Computed values

* Hf2Zr2WC5 (space group P63/mmc, hexagonal): r2SCAN meta-GGA net magnetization 0.00 μB/atom
* CsY30N30 (space group C2/m, monoclinic): r2SCAN+rVV10 net magnetization 0.00 μB/atom
* Mo8RuZn (space group C2/m, monoclinic): r2SCAN meta-GGA net magnetization 0.00 μB/atom
* Sc3AlO6 (space group R3, rhombohedral): r2SCAN meta-GGA net magnetization 0.00 μB/atom